DFT results

AgCuIn4 [C2/m] by GGA-PBEsol (remark: doubtful: it relaxed to a cell whose proportions differ from the given one's by over 8%) → density of states within about 0.2 eV of the Fermi level 0.360 states/eV per atom